DFT results

1. gas-phase ligand exchange Sc(Me-amd)Cp2 + Si2H6 → ScHCp2 + CH3NC(CH3)N(CH3)SiH2SiH3, Me-amd: N,N'-dimethylacetamidinate: ωB97X-D3(BJ) R_Sc–N (reacting bond in reactant 1) 2.18 Å, MBO of the reacting Sc–N bond in reactant 1 1.16, Hirshfeld charge of Sc in the first reactant 0.42 e, r(Si-H) for the reacting bond of reactant 2 1.49 Å, second-reactant Mayer bond order for the Si–H bond that undergoes reaction 0.95, q(Si) (Hirshfeld, reacting atom of reactant 2) 0.2 e